Calculated properties

GGA-PBEsol gives Cs2ScTlCl6 [Fm-3m] a volume of 32.7 Å³ per atom.
PET-OMat-S (machine-learned potential) gives Mo2 O8 Sc1 Tl1 [P$\bar{3}$m1] (uniaxially strained by -2.4% along [0001]) a volume of 18.7 Å³ per atom.